Calculated properties

magnesium plumbide (Mg₂Pb) in P3̄m1, (101̄0) face, 14.7 Å film by r2SCAN -> avg. NN distance r_NN 3.086 Å, slab thickness between the outermost nuclei 12.76 Å, shortest interatomic distance 3.046 Å
HfGeO4 in I41/a, (001) surface, 5.2 Å film by PBEsol -> avg. NN distance r_NN 1.831 Å, slab thickness between the outermost nuclei 4.338 Å, shortest interatomic distance 1.785 Å
Pd₃TaTi₂Ge₃ in Amm2 by PBEsol -> heat of formation -0.6 eV atom⁻¹
gallium telluride (GaTe), neutral tellurium monovacancy in a sheet, 36-atom cell, Te-rich by PET-OMat-S (machine-learned potential) -> ΔE_f 2.4 eV